Calculated properties

Within DFT (r2SCAN), the (11-20) surface of Co3Ag2Cu2 (R3m) (3.9 Å film) is found to have a net magnetic moment μ of 0.82 Bohr magnetons per atom.